DFT results

K4Dy3BiSe8 (R-3m) | r2SCAN meta-GGA | formation energy: -1.77 eV per atom
RbCd7Tl3In3Sb13 (R3m) | r²SCAN+rVV10 | formation energy: -0.12 eV per atom
MgWSiN4 (R-3) | r2SCAN meta-GGA | formation energy: -0.89 eV per atom
Fe3Rh2 (R-3m) | r2SCAN meta-GGA | formation energy: -0.16 eV per atom